cesium potassium silver antimonide (Cs3KAg2Sb2) in #6 by Hartree-Fock → average volume per atom 49 Å^3/atom
SrAl2SiSn in #156 by r²SCAN+SOC → average volume per atom 25 Å^3/atom
Ag2SnGeBr6 in #146 by DFT (PBEsol) → average volume per atom 29 Å^3/atom
Sr-Nb-Pt compound SrNb2Pt2 in #139 by vdW-DF3-opt2 → average volume per atom 21 Å^3/atom
CdGaSbTe in #160 by DFT (PBEsol) → average volume per atom 31 Å^3/atom
PdAg2 in P-3m1 by DFT-LDA → average volume per atom 15 Å^3/atom
magnesium lanthanum zirconium oxide (MgLa2ZrO) in #123 by MACE-MPA-0 (machine-learned potential) → average volume per atom 24 Å^3/atom
scandium yttrium nitride (Sc5YN6) in #10 by DFT (r2SCAN) → average volume per atom 12 Å^3/atom
In2AlGaP2Sb2 in #6 by hybrid DFT (HSE06) → average volume per atom 27 Å^3/atom
Ga4Se2TeS3 in #1 by DFT (r2SCAN) → average volume per atom 25 Å^3/atom
Ir4BiSb3P4 in #1 by DFT (r2SCAN) → average volume per atom 19 Å^3/atom
AgCuMgSnTe4 in #82, -2% [001] uniaxial strain by MACE-MPA-0 (machine-learned potential) → average volume per atom 32 Å^3/atom
Pd-In-Tl-Ga compound Pd6In3Tl2Ga in #65 by HSE12s → average volume per atom 18 Å^3/atom
Mg-Ti-W compound MgTi2W in #123 by DFT (r2SCAN) → average volume per atom 18 Å^3/atom
W-Pt-Ni compound WPt2Ni in #139 by SevenNet-l3i5 (machine-learned potential) → average volume per atom 15 Å^3/atom
Rh2CuAl in P4/mmm by MACE-MPA-0 (machine-learned potential) → average volume per atom 13 Å^3/atom